1. aqueous-phase scission of the aluminum–nitrogen bond in Al(OH)2(H2O)-NH2 (a molecular model for AlN) by HBr, reactants plus 3 explicit H2O, preformed etchant complex conc. 1 M, incoming group attaches to the metal first: ωB97M-V/SMD//B3LYP-D4 (remark: this method missed its lab check; the metal has fewer neighbors than in many solids, so may react far more easily than its film; the metal may hold too few waters; ωB97M-V's barriers on metals are below measured ones) Gibbs energy barrier at 25 °C (largest rise from the reactants or any minimum reached first) 55.9 kJ/mol, log10 of the Eyring rate per bond in s⁻¹ (25 °C, 1 mol/L of preassociated etchant) 3.0
2. the aqueous oxidation of the Si-Si bond of SiH(OH)-Si on an edge of a ten-atom cage cut from silicon and capped with H, as on a (100) face (a cluster model of silicon) by peracetic acid with HF, 3 further explicit waters, etchant at 1 mol/L, its parts already together, an alternative to the lowest path found, multistep oxidation: LC-ωPBE-D3(BJ)/SMD//B3LYP-D4 (remark: this method missed its lab check) Gibbs energy barrier at 25 °C (largest rise from the reactants or any minimum reached first) 104.6 kJ/mol
3. aqueous Si-Br scission on post-halogen-etch Si (Si(SiH3)3-Br cluster) with F⁻ as the attacking species, 4 additional explicit water molecules, 1 M etchant, associative mechanism: ωB97M-V/C-PCM//B3LYP-D4 (remark: this method missed its lab check; rough, as its top isn't a saddle) Gibbs energy barrier at 25 °C (largest rise from the reactants or any minimum reached first) 32.9 kJ/mol, log10 of the Eyring rate per bond in s⁻¹ (25 °C, 1 mol/L of etchant) 7.0
4. Si–Si bond cleavage in the SiGe cluster model SiF3-Si(GeH3)3 by OH⁻ in aqueous solution, 1 M etchant, 3 more waters treated explicitly, associative channel, distinct from the lowest-lying path found: LC-ωPBE-D3(BJ)/SMD//B3LYP-D4 (remark: this method missed its lab check) Gibbs energy barrier at 25 °C (largest rise from the reactants or any minimum reached first) 67.4 kJ/mol
5. Si(OH)3-NH2 + H3PO4 reaction in water (Si–N bond breaking, silicon nitride cluster model), 6 additional explicit water molecules, 1 M etchant, associative mechanism: r²SCAN-D4/SMD//B3LYP-D4 (remark: this method missed its lab check; ωB97M-V's Si-N barriers are far below those from measured etch rates) Gibbs energy barrier at 25 °C (largest rise from the reactants or any minimum reached first) 29.2 kJ/mol, log10 of the Eyring rate per bond in s⁻¹ (25 °C, 1 mol/L of etchant) 7.7
6. Mo-N bond breaking by aqueous HCl etchant on surface-oxidized Mo nitride (surface cluster model MoO2(OH)-NHMoO2OH), reactants plus 3 explicit H2O, preformed etchant complex conc. 1 M, incoming group attaches to the metal first: ωB97M-V/SMD//B3LYP-D4 (remark: this method missed its lab check; the metal has fewer neighbors than in many solids, so may react far more easily than its film; the metal may hold too few waters; ωB97M-V's barriers on metals are below measured ones; forms with a further bridge, which can be much lower, were left out) Gibbs energy barrier at 25 °C (largest rise from the reactants or any minimum reached first) 27.0 kJ/mol, log10 of the Eyring rate per bond in s⁻¹ (25 °C, 1 mol/L of preassociated etchant) 8.1
7. the aqueous cleavage of the Ge-Ge bond of Ge(GeH3)3-GeH3 (a cluster model of germanium) by HF with H3O⁺, 3 further explicit waters, etchant at 1 mol/L, its parts already together, an alternative to the lowest path found, direct path with no adduct: r²SCAN-D4/SMD//B3LYP-D4 (remark: this method missed its lab check; ωB97M-V's barriers for Ge and SiGe are far above those from measured etch rates) Gibbs energy barrier at 25 °C (largest rise from the reactants or any minimum reached first) 178.1 kJ/mol
8. OH⁻-mediated W–O bond scission in the WO3 model cluster WO2(OH)-OWO2OH in water, hydrolytic pathway, 1 M etchant, 6 added explicit waters: LC-ωPBE-D3(BJ)/SMD//B3LYP-D4 (remark: this method missed its lab check; the metal has fewer neighbors than in many solids, so may react far more easily than its film; the metal may hold too few waters; ωB97M-V's barriers on metals are below measured ones; forms with a further bridge, which can be much lower, were left out) Gibbs energy barrier at 25 °C (largest rise from the reactants or any minimum reached first) 39.0 kJ/mol, log10 of the Eyring rate per bond in s⁻¹ (25 °C, 1 mol/L of etchant) 6.0
9. Si–H oxidation in SiH(GeH3)(OH)–H (SiGe model cluster) by HO2⁻(aq), reactants plus 3 explicit H2O, etchant conc. 1 M, multistep oxidative route: DLPNO-CCSD(T)/CBS//B3LYP-D4 plus ωB97M-V/SMD solvation (remark: this method missed its lab check) Gibbs energy barrier at 25 °C (largest rise from the reactants or any minimum reached first) 50.7 kJ/mol, log10 of the Eyring rate per bond in s⁻¹ (25 °C, 1 mol/L of etchant) 3.9
10. Si(NH2)F2-N(SiH3)2 + HO2⁻ (O-O intact) in aqueous solution, Si-N bond cleavage (silicon nitride cluster model), 1 M etchant, 3 more waters treated explicitly, associative channel, distinct from the lowest-lying path found: ωB97M-V/C-PCM//B3LYP-D4 (remark: this method missed its lab check; rough, as a constrained structure stands in for a saddle; ωB97M-V's Si-N barriers are far below those from measured etch rates) Gibbs energy barrier at 25 °C (largest rise from the reactants or any minimum reached first) 56.9 kJ/mol
11. aqueous hydrolysis of the silicon model compound Si(SiH3)F2-SiH3 at the Si-Si bond, etchant at 1 mol/L, no additional explicit waters, direct adduct-free path: ωB97M-V/C-PCM//B3LYP-D4 (remark: this method missed its lab check) Gibbs energy barrier at 25 °C (largest rise from the reactants or any minimum reached first) 141.4 kJ/mol, log10 of the Eyring rate per bond in s⁻¹ (25 °C, in pure water) -12.0
12. OH⁻-mediated Si–O bond scission in the SiO2 model cluster Si(OH)F2-OSiH3 in water, 2 additional explicit water molecules, 1 M etchant, associative mechanism: ωB97M-V/C-PCM//B3LYP-D4 (remark: this method missed its lab check) Gibbs energy barrier at 25 °C (largest rise from the reactants or any minimum reached first) 54.1 kJ/mol, log10 of the Eyring rate per bond in s⁻¹ (25 °C, 1 mol/L of etchant) 3.3
13. the aqueous oxidation of the Si-H bond of SiH2(CH3)-H (a cluster model of hydrogen-rich SiC or SiCO) by HO2⁻, 3 further explicit waters, etchant at 1 mol/L, multistep oxidation: LC-ωPBE-D3(BJ)/SMD//B3LYP-D4 (remark: this method missed its lab check) Gibbs energy barrier at 25 °C (largest rise from the reactants or any minimum reached first) 108.7 kJ/mol, log10 of the Eyring rate per bond in s⁻¹ (25 °C, 1 mol/L of etchant) -6.3
14. Si–C bond breaking by HF2⁻ ions in aqueous solution for Si(OH)3–C6H5, a cluster model of an unexposed or plasma-treated low-k dielectric film, 3 additional explicit water molecules, 1 M etchant, associative mechanism: ωB97M-V/SMD//B3LYP-D4 (remark: this method missed its lab check) Gibbs energy barrier at 25 °C (largest rise from the reactants or any minimum reached first) 116.2 kJ/mol, log10 of the Eyring rate per bond in s⁻¹ (25 °C, 1 mol/L of etchant) -7.6, log10 of the second-order Eyring rate constant per bond in L mol⁻¹ s⁻¹ (25 °C, dilute limit) -7.6
15. Si(OH)2F–OSi(OH)3 + H2O (aqueous Si–O cleavage, SiO2 cluster model), extra explicit H2O: 2, medium: pure water, path: associative, not the lowest found: LC-ωPBE-D3(BJ)/SMD//B3LYP-D4 (remark: this method missed its lab check) Gibbs energy barrier at 25 °C (largest rise from the reactants or any minimum reached first) 58.7 kJ/mol
16. aqueous cleavage of the Si-O bond of Si(OSiH3)2(O⁻)-OSiH3 (a cluster model of SiO2 in an alkali) by water (helped by H3PO4), 3 additional explicit water molecules, 1 M etchant, associative mechanism: ωB97M-V/SMD//B3LYP-D4 (remark: this method missed its lab check) Gibbs energy barrier at 25 °C (largest rise from the reactants or any minimum reached first) 54.3 kJ/mol, log10 of the Eyring rate per bond in s⁻¹ (25 °C, 1 mol/L of etchant) 3.3